Simulation summary

Ta2O5 (Pmmn), F substituting for O (site 2 of 3), 10% F | AM05 (remark: doubtful) | net spin moment of the cell 0.069 μB | largest spin moment on one atom 0.032 μB
InScN2 (P3m1, no. 156), lead substitutional on indium (site 1 of 3), 1 in 9 | r2SCAN+rVV10 (remark: doubtful) | net spin moment of the cell 0.236 μB | largest spin moment on one atom 0.042 μB
GaInSSe (P3m1, no. 156), arsenic substitutional on sulfur (next to 3 In), 1 in 8 | PBE+D3(BJ) (remark: doubtful: the moment doesn't fit the electron count, so bands are partly filled on this k-mesh) | net spin moment of the cell 0.555 μB | largest spin moment on one atom 0.053 μB
MoWO6 (P4mm, no. 99), vanadium substitutional on molybdenum, 1 in 4 | PBE0 (remark: doubtful: the k-mesh, or the interpolation on it, may be too coarse) | net spin moment of the cell 0.500 μB | largest spin moment on one atom 0.128 μB
Zn3Mg3S5Se (P3m1, no. 156), neutral zinc vacancy (site 2 of 3), 48-atom cell | PBEsol (remark: doubtful: the moment doesn't fit the electron count, so bands are partly filled on this k-mesh) | net spin moment of the cell 1.593 μB | largest spin moment on one atom 0.270 μB
Cr2F5 (C2/c, no. 15), vanadium substitutional on chromium (6-fold site), 1 in 8 | r²SCAN | net spin moment of the cell 27 μB | largest spin moment on one atom 3.707 μB
BP (P63/mmc), neutral P vacancy, 48-atom cell | r2SCAN+rVV10 (remark: doubtful: the moment doesn't fit the electron count, so bands are partly filled on this k-mesh) | net spin moment of the cell 0.852 μB | largest spin moment on one atom 0.065 μB
Ga4Te2SeS (P3m1), Ge substituting for Ga (site 1 of 4), 1 in 16 | PBE+D3(BJ) (remark: doubtful: the moment doesn't fit the electron count, so bands are partly filled on this k-mesh) | net spin moment of the cell 0.556 μB | largest spin moment on one atom 0.074 μB
SiO2 (P6322), Sb substituting for Si, 25% Sb | PBEsol | net spin moment of the cell 0.995 μB | largest spin moment on one atom 0.133 μB
WMoS2Te2 (P-6m2), neutral W-on-Te antisite, 24-atom cell | optB86b-vdW | net spin moment of the cell 0.057 μB | largest spin moment on one atom 0.015 μB
shandite Sn2Co3S2, neutral cobalt vacancy, 28-atom cell | WC | net spin moment of the cell 0.962 μB | largest spin moment on one atom 0.168 μB
SnSSe (P3m1, no. 156), bismuth substitutional on selenium, under -1.2% of biaxial strain in the (0001) plane, 1 in 9 | r²SCAN (remark: doubtful) | net spin moment of the cell 0.500 μB | largest spin moment on one atom 0.100 μB